First-principles data

gaseous CF3OH, name: trifluoromethanol | binary-encounter-Bethe (BEB) theory on G0W0 levels//ωB97X-D3(BJ) (remark: not checked against measurements) | total electron impact ionisation cross-section at 15 eV 0.0361 Å² | total electron impact ionisation cross-section at 20 eV 0.740 Å² | total electron impact ionisation cross-section at 30 eV 2.72 Å² | total electron impact ionisation cross-section at 50 eV 5.09 Å² | total electron impact ionisation cross-section at 70 eV 6.16 Å² | total electron impact ionisation cross-section at 100 eV 6.70 Å²